{"formula": "TaC (tantalum carbide)", "sg": "Fm-3m, #225", "case": "S(i), most stable site: S substituting for C with the C atom pushed out, S with 1 C and 6 Ta neighbours, C atoms relaxed off their lattice sites, H2S as S source, H2 released", "xc": "RPBE on rescaled r2SCAN geometries", "remark": "not checked against measurements; the small cell strains the interstitial, raising its energy", "solution energy without ZPE correction [eV]": 7.33, "solution energy including r2SCAN zero-point energy [eV]": 7.27}
{"formula": "K atom dissolved interstitially in amorphous Ru50Zr50", "case": "seeded in the largest open-volume sites and relaxed, site-averaged", "xc": "PBEsol on r2SCAN geometries", "remark": "not checked against measurements; a learned potential made the glass", "incorporation energy with respect to bulk K [eV]": 3.74, "solution energy at the saddle point of the lowest-barrier hop, relative to bulk K [eV]": 4.90}
{"formula": "WN", "sg": "Pm-3m", "case": "Cr on W's site, rich limits set by the pure elements or spontaneous vacancies, ignoring other compounds", "xc": "RPBE on r2SCAN geometries", "remark": "not checked against measurements", "defect formation energy of dissolved Cr, W-rich chemical potentials, bulk Cr reference [eV]": 0.45, "defect formation energy of dissolved Cr, N-rich chemical potentials, bulk Cr reference [eV]": -0.02}
{"formula": "MoN", "sg": "Pnma", "case": "Sn on Mo's site, rich limits set by the pure elements or spontaneous vacancies, ignoring other compounds", "xc": "RPBE on r2SCAN geometries", "remark": "not checked against measurements; the perfect host can distort, which makes this less sure", "defect formation energy of dissolved Sn, Mo-rich chemical potentials, bulk Sn reference [eV]": 4.09, "defect formation energy of dissolved Sn, N-rich chemical potentials, bulk Sn reference [eV]": 3.65}